First-principles data

[HSE06] o-hafnia (#29), O–O complex (O_i–O_i), charge -1, spin 1/2, about C1 symmetry, nucleus: Hf with 8 O at 2.03 to 2.29 Å, 4.29 Å from the atom with the most spin (remark: this charge is never the stable one; the electron may be partly the host's own; the isotropic part lacks core polarization): A_iso(¹⁷⁷Hf) = 8.71 MHz, ¹⁷⁷Hf dipolar HFC A_dip (A∥ = A_iso + 2A_dip) = 3.86 MHz
[r2SCAN on HSE06 geometries] β-silicon nitride, vacancy–Hf complex (V_N–Hf_Si), charge -2, spin 1/2, on the N site with 3 Si at a mean 1.74 Å, about Cs symmetry, nucleus: Hf with 3 N at 2.06 to 2.07 Å, part of the defect and with the most spin (remark: hardly checked against measurements for such a metal; the orbital term is left out, and may be large; the isotropic part lacks core polarization): A_iso(¹⁷⁷Hf) = 4.13 MHz, ¹⁷⁷Hf dipolar HFC A_dip (A∥ = A_iso + 2A_dip) = 14.9 MHz
[DD-PBE0 on HSE06 geometries] HfZrO4 (HZO) (#7), N–F complex (N_O–F_O), polar orthorhombic phase, Hf and Zr in alternate (001) planes, charge +1, spin 1/2, on the O site with 1 Hf and 2 Zr at a mean 2.11 Å and the O site with 2 Hf and 1 Zr at a mean 2.11 Å, about C1 symmetry, nucleus: Hf with 5 O at 2.04 to 2.20 Å, 1 N at 2.17 Å and 1 F at 2.31 Å, 2.17 Å from the atom with the most spin (remark: this charge is never the stable one; the isotropic part lacks core polarization): A_iso(¹⁷⁷Hf) = -16.8 MHz, ¹⁷⁷Hf dipolar HFC A_dip (A∥ = A_iso + 2A_dip) = -0.72 MHz
[DD-PBE0 on HSE06 geometries] HfSiO4 (hafnium silicate) (#141), vacancy–P complex (V_O–P_Si), charge 0, spin 1/2, about Cs symmetry, nucleus: Hf with 7 O at 2.11 to 2.28 Å, 3.58 Å from the atom with the most spin (remark: hardly checked against measurements for such a metal; this charge is never the stable one; the orbital term is left out, and may be large; the isotropic part lacks core polarization): A_iso(¹⁷⁷Hf) = 77.2 MHz, ¹⁷⁷Hf dipolar HFC A_dip (A∥ = A_iso + 2A_dip) = 7.36 MHz
[PBEsol on HSE06 geometries] alpha-quartz germania (#152), H–Hf complex (H_i–Hf_Ge), charge 0, spin 1/2, about C1 symmetry, nucleus: Hf with 4 O at 1.91 to 2.02 Å, part of the defect, 3.07 Å from the atom with the most spin (remark: this charge is never the stable one; the isotropic part lacks core polarization): A_iso(¹⁷⁷Hf) = 65.0 MHz, ¹⁷⁷Hf dipolar HFC A_dip (A∥ = A_iso + 2A_dip) = 4.90 MHz
[HSE06] α-aluminum oxide (#167), Y–Hf complex (Y_Al–Hf_Al), charge 0, spin 1/2, about C3 symmetry, nucleus: Hf with 6 O at 2.04 to 2.14 Å, part of the defect and with the most spin (remark: hardly checked against measurements for such a metal; the orbital term is left out, and may be large; the isotropic part lacks core polarization): A_iso(¹⁷⁷Hf) = 33.2 MHz, ¹⁷⁷Hf dipolar HFC A_dip (A∥ = A_iso + 2A_dip) = 8.21 MHz